DFT results

Fe2TiV3(PO4)6 (space group P1) was studied in r²SCAN+U, where its shortest P–O bond length equals 1.49 Å, its shortest V–O bond length equals 1.84 Å, its shortest Ti–O bond length equals 1.87 Å and its shortest Fe–O bond length equals 2.13 Å.